DFT results

* monoclinic Al2In5As7 (space group Cm, #8): DFT-PBE a-axis length 7.420 Å, cell length b 4.284 Å, lattice constant c 24.63 Å
* B3 zinc monoxide: PET-OMat-S (machine-learned potential) G_H 41.20 GPa, VRH Young's modulus 111.6 GPa, C11 156.9 GPa, C12 113.7 GPa, C44 63.38 GPa [experiment: ZnO (P63mc): shear modulus 44.2 GPa, Young's modulus 123.5 GPa (polycrystal, 298 K)]
* hexagonal-diamond Ge (space group P63/mmc): DFT-HSE06 calculated minimum direct band gap 0.399 eV
* orthorhombic Sn8AuPd (space group C222, #21): DFT-r2SCAN average volume per atom 24.8 Å³/atom